Computed values

formula & case & functional & remark & result \\
\hline
ZrO$_{2}$ (polar orthorhombic, Pca2_1) co-doped with La on 3.12% and Al on 3.12% of cation sites, with charge-compensating vacancies on 1.56% of the O sublattice & mechanically free, single Zr$_{30}$LaAlO$_{63}$ SQS, monodomain, long axis as 1, polarization as 3, sign of P taken from the fluorite reference & LDA & not checked against measurements & stress-form piezoelectric constant (e33) -2.03 C/m²; stress-form piezoelectric constant (e31) -1.11 C/m²; stress-form piezoelectric constant (e32) -1.88 C/m²; stress-form piezoelectric constant (e15) -0.14 C/m²; stress-form piezoelectric constant (e24) 0.61 C/m² \\
polar o-HfO$_{2}$ co-doped on the cation sublattice with Ca (3.12%) and Nb (6.25%) & mechanically free, single Hf$_{29}$Nb$_{2}$CaO$_{64}$ SQS, monodomain, long axis as 1, polarization as 3, sign of P taken from the fluorite reference & PBEsol & not checked against measurements & stress-form piezoelectric constant (e33) -1.30 C/m²; stress-form piezoelectric constant (e31) -1.66 C/m²; stress-form piezoelectric constant (e32) -1.44 C/m²; stress-form piezoelectric constant (e15) -0.22 C/m²; stress-form piezoelectric constant (e24) 0.73 C/m² \\
HfO$_{2}$ (polar orthorhombic, Pca2_1) co-doped with Al on 6.25% and Y on 6.25% of cation sites, with charge-compensating vacancies on 3.12% of the O sublattice & mechanically free, single Hf$_{28}$Al$_{2}$Y$_{2}$O$_{62}$ SQS, monodomain, long axis as 1, polarization as 3, sign of P taken from the fluorite reference & r2SCAN+rVV10 & not checked against measurements; the polar phase is strongly distorted & stress-form piezoelectric constant (e33) -0.68 C/m²; stress-form piezoelectric constant (e31) 0.00 C/m²; stress-form piezoelectric constant (e32) -0.70 C/m²; stress-form piezoelectric constant (e15) 0.21 C/m²; stress-form piezoelectric constant (e24) 1.33 C/m² \\
w-ZnO with 4.17% Hf and 4.17% compensating vacancies on the cation sublattice & no applied stress, one SQS realization with cell contents Zn$_{44}$Hf$_{2}$O$_{48}$, uniformly poled (one domain) & r2SCAN+rVV10 & not checked against measurements & stress-form piezoelectric constant (e33) 1.24 C/m²; stress-form piezoelectric constant (e31) -0.63 C/m²; stress-form piezoelectric constant (e15) -0.50 C/m²; e$_{31}$,f -1.40 C/m² \\
polar orthorhombic (Pca21) ZrO$_{2}$ with Y on 6.25% of the cation sites and compensating vacancies on 1.56% of the O sites & ε$_{biax}$ = -2%, (111) film, one Zr$_{30}$Y$_{2}$O$_{63}$ SQS, monodomain, axes: 1 long, 3 along P (P = 0 in fluorite) & r2SCAN+rVV10 & not checked against measurements & stress-form piezoelectric constant (e33) -2.05 C/m²; stress-form piezoelectric constant (e31) -0.77 C/m²; stress-form piezoelectric constant (e32) -1.99 C/m²; stress-form piezoelectric constant (e15) -0.07 C/m²; stress-form piezoelectric constant (e24) 0.78 C/m² \\
wz-GaN:Mg,Ge with 4.17% Mg and 4.17% Ge as percentages of all cation sites & no applied stress, one SQS realization with cell contents Ga$_{44}$Mg$_{2}$Ge$_{2}$N$_{48}$, uniformly poled (one domain) & r2SCAN & not checked against measurements & stress-form piezoelectric constant (e33) 0.75 C/m²; stress-form piezoelectric constant (e31) -0.41 C/m²; stress-form piezoelectric constant (e15) -0.29 C/m²; e$_{31}$,f -0.59 C/m² \\
polar orthorhombic (Pca21) Hf$_{0.5}$Zr$_{0.5}$O$_{2}$ with Ga on 6.25% of the cation sites and compensating vacancies on 1.56% of the O sites & mechanically free, single Hf$_{15}$Zr$_{15}$Ga$_{2}$O$_{63}$ SQS, monodomain, long axis as 1, polarization as 3, sign of P taken from the fluorite reference & PBEsol & not checked against measurements & stress-form piezoelectric constant (e33) -1.18 C/m²; stress-form piezoelectric constant (e31) -1.39 C/m²; stress-form piezoelectric constant (e32) -1.53 C/m²; stress-form piezoelectric constant (e15) -0.24 C/m²; stress-form piezoelectric constant (e24) 0.92 C/m² \\
polar o-HfO$_{2}$ co-doped on the cation sublattice with Y (6.25%) and Nb (6.25%) & mechanically free, single Hf$_{28}$Y$_{2}$Nb$_{2}$O$_{64}$ SQS, monodomain, long axis as 1, polarization as 3, sign of P taken from the fluorite reference & r2SCAN+rVV10 & not checked against measurements & stress-form piezoelectric constant (e33) -1.45 C/m²; stress-form piezoelectric constant (e31) -1.72 C/m²; stress-form piezoelectric constant (e32) -1.52 C/m²; stress-form piezoelectric constant (e15) -0.24 C/m²; stress-form piezoelectric constant (e24) 0.69 C/m² \\